Compound, Case, Theory, Remark, Result
amorphous In-Ga oxide (In:Ga = 1:2), "O atom (of a hydroxyl; neighbours Ga at 1.95 Å (which has 5 O), Ga at 2.06 Å (5 O), In at 2.39 Å (6 O); H at 0.973 Å; 0.97 Å from the defect) at interstitial H (charge +1; as a hydroxyl; nearest metals Ga at 2.3 Å, Ga at 2.4 Å, In at 2.8 Å, Ga at 3.0 Å and Ga at 3.0 Å)", r2SCAN with half a core hole, such values missed their lab check; a learned potential made the glass, shift of the onset of the O K-edge absorption (relative to the same atom without the defect) 1.98 eV; shift of the centroid of the O K-edge absorption (relative to the same atom without the defect) 0.92 eV
amorphous indium gallium oxide with an atomic In:Ga ratio of 1:5, "O atom (neighbours Ga at 1.81 Å (which has 4 O), Ga at 1.91 Å (4 O), Ga at 2.01 Å (6 O); 3.63 Å from the defect) at an O vacancy (charge 0; the missing O was bonded to 3 Ga; nearest metals Ga at 1.4 Å, Ga at 1.8 Å, Ga at 2.2 Å, Ga at 3.4 Å and Ga at 3.4 Å)", r2SCAN with a full core hole, such values missed their lab check; a learned potential made the glass, shift of the onset of the O K-edge absorption (relative to the same atom without the defect) -0.22 eV; shift of the centroid of the O K-edge absorption (relative to the same atom without the defect) -0.09 eV
amorphous In-Ga oxide (In:Ga = 2:1), "O atom (of a hydroxyl; neighbours In at 2.13 Å (which has 5 O), In at 2.14 Å (6 O); H at 0.977 Å; 0.98 Å from the defect) at interstitial H (charge +1; as a hydroxyl; nearest metals In at 2.6 Å, In at 2.8 Å, In at 2.8 Å, Ga at 3.3 Å and In at 3.6 Å)", r2SCAN with half a core hole, such values missed their lab check; a learned potential made the glass, shift of the onset of the O K-edge absorption (relative to the same atom without the defect) 1.39 eV; shift of the centroid of the O K-edge absorption (relative to the same atom without the defect) 1.34 eV
"InGaZnO4 (amorphous, quench rate = 270 K/ps)", "O atom (neighbours Ga at 1.84 Å (which has 4 O), Zn at 2.02 Å (4 O), In at 2.03 Å (4 O); 3.01 Å from the defect) at an O vacancy (charge 0; the missing O was bonded to 1 In and 2 Zn; nearest metals Zn at 1.7 Å, Zn at 1.7 Å, In at 2.5 Å, Ga at 3.6 Å and Zn at 3.6 Å)", r2SCAN with a full core hole, such values missed their lab check; a learned potential made the glass, shift of the onset of the O K-edge absorption (relative to the same atom without the defect) -0.84 eV; shift of the centroid of the O K-edge absorption (relative to the same atom without the defect) -0.07 eV
amorphous indium gallium oxide with an atomic In:Ga ratio of 1:1, "O atom (neighbours Ga at 1.90 Å (which has 3 O), In at 2.10 Å (6 O), In at 2.17 Å (6 O); 2.13 Å from the defect) at an O vacancy (charge 0; the missing O was bonded to 1 In and 2 Ga; nearest metals Ga at 1.5 Å, Ga at 1.7 Å, In at 2.3 Å, In at 3.5 Å and In at 3.6 Å)", r2SCAN with half a core hole, such values missed their lab check; a learned potential made the glass, shift of the onset of the O K-edge absorption (relative to the same atom without the defect) -1.08 eV; shift of the centroid of the O K-edge absorption (relative to the same atom without the defect) -0.42 eV
amorphous InGaZnO_x (In/Ga/Zn molar ratio 2/1/3), "O atom (neighbours Zn at 1.87 Å (which has 3 O), Zn at 1.98 Å (4 O), Zn at 2.04 Å (4 O), Zn at 2.07 Å (5 O); 2.93 Å from the defect) at an O vacancy (charge +2; the missing O was bonded to 2 Ga and 1 Zn; nearest metals Ga at 1.4 Å, Zn at 2.2 Å, Ga at 2.5 Å, Zn at 2.7 Å and Zn at 2.8 Å)", LAK with a full core hole on r2SCAN geometries, such values missed their lab check; a learned potential made the glass; includes a lasting rearrangement of the glass, shift of the onset of the O K-edge absorption (relative to the same atom without the defect) 0.25 eV; shift of the centroid of the O K-edge absorption (relative to the same atom without the defect) -0.36 eV
amorphous gallium zinc oxide with an atomic Ga:Zn ratio of 1:2, "O atom (neighbours Zn at 1.91 Å (which has 4 O), Zn at 1.96 Å (3 O), Zn at 2.00 Å (4 O), Zn at 2.14 Å (4 O); 2.91 Å from the defect) at an O vacancy (charge +2; the missing O was bonded to 3 Zn; nearest metals Zn at 1.8 Å, Zn at 1.9 Å, Ga at 3.0 Å, Ga at 3.1 Å and Ga at 3.2 Å)", r2SCAN with half a core hole, such values missed their lab check; a learned potential made the glass; includes a lasting rearrangement of the glass, shift of the onset of the O K-edge absorption (relative to the same atom without the defect) 0.28 eV; shift of the centroid of the O K-edge absorption (relative to the same atom without the defect) 0.18 eV
amorphous indium zinc oxide with an atomic In:Zn ratio of 1:1, O atom (of those within 4 Å) whose 1s level changes most at an O vacancy (charge 0), r2SCAN with half a core hole, such values missed their lab check; a learned potential made the glass; some sites may ionize in a larger cell; some sites aren't minima in HSE06; some sites include a lasting rearrangement of the glass, "shift of the onset of the O K-edge absorption (relative to the same atom without the defect, mean over the 10 sites where it's bonded to 2 In and 2 Zn) -0.34 eV; shift of the onset of the O K-edge absorption (relative to the same atom without the defect, mean over the 3 sites where it's bonded to 3 In and 1 Zn) -0.38 eV; shift of the onset of the O K-edge absorption (relative to the same atom without the defect, mean over the 7 sites where it's bonded to 1 In and 3 Zn) -0.10 eV; shift of the centroid of the O K-edge absorption (relative to the same atom without the defect, mean over 25 sites) -0.14 eV; shift of the centroid of the O K-edge absorption (relative to the same atom without the defect, lowest of 25 sites) -0.47 eV; shift of the centroid of the O K-edge absorption (relative to the same atom without the defect, highest of 25 sites) 0.32 eV"
amorphous indium zinc oxide with an atomic In:Zn ratio of 1:5, "O atom (neighbours Zn at 1.90 Å (which has 3 O), Zn at 1.94 Å (4 O), Zn at 1.98 Å (4 O), Zn at 2.03 Å (4 O); 3.02 Å from the defect) at an O vacancy (charge 0; the missing O was bonded to 1 In and 3 Zn; nearest metals In at 2.1 Å, Zn at 2.2 Å, Zn at 2.5 Å, Zn at 2.7 Å and Zn at 3.1 Å)", r2SCAN with half a core hole, such values missed their lab check; a learned potential made the glass; it may ionize in a larger cell, shift of the onset of the O K-edge absorption (relative to the same atom without the defect) -0.32 eV; shift of the centroid of the O K-edge absorption (relative to the same atom without the defect) 0.06 eV
amorphous gallium zinc oxide with an atomic Ga:Zn ratio of 1:1, "O atom (of a hydroxyl; neighbours Zn at 2.04 Å (which has 4 O), Zn at 2.08 Å (4 O), Zn at 2.15 Å (4 O); H at 0.983 Å; 0.98 Å from the defect) at interstitial H (charge +1; as a hydroxyl; nearest metals Zn at 2.4 Å, Zn at 2.5 Å, Zn at 2.5 Å, Ga at 3.0 Å and Zn at 3.0 Å)", r2SCAN with a full core hole, such values missed their lab check; a learned potential made the glass, shift of the onset of the O K-edge absorption (relative to the same atom without the defect) 2.11 eV; shift of the centroid of the O K-edge absorption (relative to the same atom without the defect) 0.55 eV
amorphous indium zinc oxide with an atomic In:Zn ratio of 1:2, "O atom (of a hydroxyl; neighbours In at 2.22 Å (which has 6 O), In at 2.26 Å (6 O), Zn at 2.29 Å (5 O); H at 0.973 Å; 0.97 Å from the defect) at interstitial H (charge +1; as a hydroxyl; nearest metals Zn at 2.3 Å, Zn at 2.5 Å, In at 2.7 Å, In at 2.7 Å and In at 2.7 Å)", r2SCAN with half a core hole, such values missed their lab check; a learned potential made the glass, shift of the onset of the O K-edge absorption (relative to the same atom without the defect) 1.96 eV; shift of the centroid of the O K-edge absorption (relative to the same atom without the defect) 1.30 eV
amorphous InGaZnO_x (In/Ga/Zn molar ratio 1/4/1), "O atom (neighbours Ga at 1.83 Å (which has 4 O), Ga at 1.99 Å (5 O), Zn at 2.09 Å (4 O); 3.23 Å from the defect) at an O vacancy (charge 0; the missing O was bonded to 2 Ga and 1 Zn; nearest metals Zn at 1.3 Å, Ga at 1.5 Å, Ga at 2.9 Å, Ga at 3.2 Å and Ga at 3.3 Å)", r2SCAN with half a core hole, such values missed their lab check; a learned potential made the glass, shift of the onset of the O K-edge absorption (relative to the same atom without the defect) -0.23 eV; shift of the centroid of the O K-edge absorption (relative to the same atom without the defect) 0.00 eV
amorphous indium zinc oxide with an atomic In:Zn ratio of 5:1, "O atom (neighbours In at 2.17 Å (which has 6 O), In at 2.18 Å (4 O), In at 2.21 Å (6 O), In at 2.25 Å (5 O); 2.41 Å from the defect) at an O vacancy (charge 0; the missing O was bonded to 4 In; nearest metals In at 1.9 Å, In at 1.9 Å, In at 2.3 Å, In at 2.4 Å and In at 3.8 Å)", LAK with a full core hole on r2SCAN geometries, such values missed their lab check; a learned potential made the glass; it may ionize in a larger cell, shift of the onset of the O K-edge absorption (relative to the same atom without the defect) -0.52 eV; shift of the centroid of the O K-edge absorption (relative to the same atom without the defect) -0.24 eV
Ga2O3 with an amorphous structure, "O atom (neighbours Ga at 1.83 Å (which has 4 O), Ga at 1.92 Å (4 O), Ga at 1.98 Å (5 O); 1.82 Å from the defect) at an O vacancy (charge +2; the missing O was bonded to 3 Ga; nearest metals Ga at 2.0 Å, Ga at 2.2 Å, Ga at 2.6 Å, Ga at 3.1 Å and Ga at 3.4 Å)", LAK with a full core hole on r2SCAN geometries, such values missed their lab check; a learned potential made the glass, shift of the onset of the O K-edge absorption (relative to the same atom without the defect) 0.15 eV; shift of the centroid of the O K-edge absorption (relative to the same atom without the defect) -0.19 eV
amorphous InGaZnO_x (In/Ga/Zn molar ratio 4/1/1), "O atom (of a hydroxyl; neighbours Ga at 1.92 Å (which has 5 O), In at 2.08 Å (5 O); H at 0.980 Å; 0.98 Å from the defect) at interstitial H (charge +1; as a hydroxyl; nearest metals Zn at 2.3 Å, Ga at 2.5 Å, In at 2.6 Å, In at 3.4 Å and In at 3.4 Å)", LAK with a full core hole on r2SCAN geometries, such values missed their lab check; a learned potential made the glass; includes a lasting rearrangement of the glass, shift of the onset of the O K-edge absorption (relative to the same atom without the defect) 2.20 eV; shift of the centroid of the O K-edge absorption (relative to the same atom without the defect) 1.15 eV
amorphous InGaZnO_x (In/Ga/Zn molar ratio 1/3/2), "O atom (of a hydroxyl; neighbours Ga at 1.88 Å (which has 5 O), Zn at 1.96 Å (4 O); H at 1.002 Å; 1.0 Å from the defect) at interstitial H (charge +1; as a hydroxyl; nearest metals Zn at 2.3 Å, Ga at 2.3 Å, Zn at 2.8 Å, Ga at 2.9 Å and Ga at 3.0 Å)", r2SCAN with a full core hole, such values missed their lab check; a learned potential made the glass; includes a lasting rearrangement of the glass, shift of the onset of the O K-edge absorption (relative to the same atom without the defect) 1.13 eV; shift of the centroid of the O K-edge absorption (relative to the same atom without the defect) 0.76 eV
amorphous InGaZnO_x (In/Ga/Zn molar ratio 3/1/1), "O atom (neighbours In at 2.15 Å (which has 5 O), In at 2.17 Å (5 O), In at 2.27 Å (6 O), In at 2.38 Å (6 O); 2.65 Å from the defect) at an O vacancy (charge +2; the missing O was bonded to 4 In; nearest metals In at 2.2 Å, In at 2.4 Å, In at 2.5 Å, In at 2.8 Å and Zn at 3.3 Å)", LAK with a full core hole on r2SCAN geometries, such values missed their lab check; a learned potential made the glass; includes a lasting rearrangement of the glass, shift of the onset of the O K-edge absorption (relative to the same atom without the defect) -0.43 eV; shift of the centroid of the O K-edge absorption (relative to the same atom without the defect) -0.35 eV
amorphous Ga-Zn oxide (Ga:Zn = 5:1), "O atom (neighbours Ga at 1.83 Å (which has 4 O), Ga at 1.92 Å (4 O), Ga at 1.96 Å (5 O), Zn at 2.39 Å (5 O); 3.71 Å from the defect) at an O vacancy (charge +2; the missing O was bonded to 3 Ga; nearest metals Ga at 1.9 Å, Ga at 2.6 Å, Ga at 2.8 Å, Ga at 3.0 Å and Ga at 3.0 Å)", r2SCAN with a full core hole, such values missed their lab check; a learned potential made the glass; includes a lasting rearrangement of the glass, shift of the onset of the O K-edge absorption (relative to the same atom without the defect) 0.79 eV; shift of the centroid of the O K-edge absorption (relative to the same atom without the defect) 0.10 eV
amorphous InGaZnO_x (In/Ga/Zn molar ratio 1/3/6), "O atom (neighbours Zn at 1.87 Å (which has 4 O), Zn at 1.97 Å (4 O), Zn at 2.03 Å (4 O), In at 2.23 Å (5 O); 3.72 Å from the defect) at an O vacancy (charge +2; the missing O was bonded to 1 In and 3 Zn; nearest metals Zn at 2.0 Å, Zn at 2.0 Å, In at 2.4 Å, Zn at 2.5 Å and Zn at 2.9 Å)", r2SCAN with a full core hole, such values missed their lab check; a learned potential made the glass, shift of the onset of the O K-edge absorption (relative to the same atom without the defect) 0.19 eV; shift of the centroid of the O K-edge absorption (relative to the same atom without the defect) 0.02 eV
amorphous InGaZnO_x (In/Ga/Zn molar ratio 3/2/1), "O atom (of a hydroxyl; neighbours Ga at 1.90 Å (which has 4 O), In at 2.21 Å (6 O); H at 0.976 Å; 0.98 Å from the defect) at interstitial H (charge +1; as a hydroxyl; nearest metals Ga at 2.4 Å, Ga at 2.7 Å, In at 2.8 Å, Ga at 3.1 Å and Ga at 3.4 Å)", r2SCAN with half a core hole, such values missed their lab check; a learned potential made the glass, shift of the onset of the O K-edge absorption (relative to the same atom without the defect) 1.90 eV; shift of the centroid of the O K-edge absorption (relative to the same atom without the defect) 1.03 eV
amorphous InGaZnO_x (In/Ga/Zn molar ratio 2/1/2), "O atom (neighbours Ga at 1.89 Å (which has 5 O), Zn at 2.07 Å (3 O), Zn at 2.07 Å (4 O), Zn at 2.12 Å (5 O), Zn at 2.32 Å (4 O); 3.16 Å from the defect) at an O vacancy (charge 0; the missing O was bonded to 1 Ga and 3 Zn; nearest metals Zn at 1.2 Å, Ga at 1.9 Å, Zn at 2.3 Å, Zn at 2.6 Å and Zn at 3.6 Å)", LAK with a full core hole on r2SCAN geometries, such values missed their lab check; a learned potential made the glass, shift of the onset of the O K-edge absorption (relative to the same atom without the defect) -0.07 eV; shift of the centroid of the O K-edge absorption (relative to the same atom without the defect) -0.11 eV
amorphous InGaZnO_x (In/Ga/Zn molar ratio 2/3/1), "O atom (neighbours Zn at 1.96 Å (which has 4 O), In at 2.06 Å (5 O), In at 2.10 Å (5 O); 2.63 Å from the defect) at an O vacancy (charge 0; the missing O was bonded to 2 Ga and 1 Zn; nearest metals Ga at 1.5 Å, Zn at 1.8 Å, In at 2.5 Å, Ga at 3.0 Å and Zn at 3.2 Å)", LAK with a full core hole on r2SCAN geometries, such values missed their lab check; a learned potential made the glass, shift of the onset of the O K-edge absorption (relative to the same atom without the defect) -0.83 eV; shift of the centroid of the O K-edge absorption (relative to the same atom without the defect) -0.13 eV
amorphous In-Ga-Zn oxide (In:Ga:Zn = 4:2:3), "O atom (neighbours Zn at 1.91 Å (which has 4 O), Zn at 1.94 Å (4 O), In at 2.01 Å (5 O); 3.25 Å from the defect) at an O vacancy (charge +2; the missing O was bonded to 1 In, 1 Ga and 1 Zn; nearest metals Zn at 2.2 Å, In at 2.2 Å, Ga at 2.3 Å, Zn at 3.3 Å and In at 3.4 Å)", r2SCAN with half a core hole, such values missed their lab check; a learned potential made the glass, shift of the onset of the O K-edge absorption (relative to the same atom without the defect) -1.65 eV; shift of the centroid of the O K-edge absorption (relative to the same atom without the defect) -0.20 eV
In2O3 with an amorphous structure, "O atom (neighbours In at 2.11 Å (which has 5 O), In at 2.18 Å (5 O), In at 2.27 Å (6 O), In at 2.27 Å (6 O); 2.71 Å from the defect) at an O vacancy (charge 0; the missing O was bonded to 4 In; nearest metals In at 2.0 Å, In at 2.1 Å, In at 2.3 Å, In at 2.8 Å and In at 3.4 Å)", r2SCAN with a full core hole, such values missed their lab check; a learned potential made the glass; the structure isn't a minimum in HSE06; it may ionize in a larger cell, shift of the onset of the O K-edge absorption (relative to the same atom without the defect) -0.65 eV; shift of the centroid of the O K-edge absorption (relative to the same atom without the defect) -0.30 eV
amorphous Ga-Zn oxide (Ga:Zn = 1:5), "O atom (of a hydroxyl; neighbours Zn at 2.02 Å (which has 4 O), Zn at 2.11 Å (5 O), Zn at 2.12 Å (4 O); H at 0.968 Å; 0.97 Å from the defect) at interstitial H (charge +1; as a hydroxyl; nearest metals Zn at 2.3 Å, Zn at 2.4 Å, Zn at 2.5 Å, Zn at 2.7 Å and Zn at 2.7 Å)", LAK with a full core hole on r2SCAN geometries, such values missed their lab check; a learned potential made the glass; includes a lasting rearrangement of the glass, shift of the onset of the O K-edge absorption (relative to the same atom without the defect) 1.71 eV; shift of the centroid of the O K-edge absorption (relative to the same atom without the defect) 0.62 eV